Computed values

RaAuF6 in #2 | r2SCAN | field gradient Vzz (Au) -25.5 ×10²¹ V/m² | field gradient's asymmetry (Au) 0.09 | quadrupole coupling size (Au) 337 MHz | highest NQR line (Au) 169 MHz
CaCu2O3 in Cmmm | r2SCAN | slowest magnon speed 8.7 km/s
K6OCl3 in #167 | HSE06 | calculated least direct gap 1.04 eV
Mn(AsF6)2 in I-42d | r2SCAN + spin-orbit coupling | magnetic anisotropy constant -0.016 MJ/m³ | magnetic anisotropy energy -0.022 meV per magnetic atom
MgSb2O4 in #135, neutral vacancy on the magnesium sublattice (V_Mg), in the magnesium-rich limit | r2SCAN | unrelaxed formation energy 10.19 eV
Ni8Pt2Si in #12 | r2SCAN + spin-orbit coupling | magnetic anisotropy constant 2.37 MJ/m³ | magnetic anisotropy energy 0.23 meV per magnetic atom | magnetic anisotropy field 14 T | magnetic hardness parameter 3.95 | bound on the energy product 38 kJ/m³
BaSn2O3 in #15 | r2SCAN + spin-orbit coupling | undoped conductivity over relaxation time (600 K) 2.6e-05 ×10¹⁸ per Ω m s
Mg2Ir2B in #71, 193Ir Mössbauer spectroscopy | r2SCAN | quadrupole splitting (Ir) -5.07 mm/s | field gradient Vzz (Ir) -31.2 ×10²¹ V/m² | field gradient's asymmetry (Ir) 0.58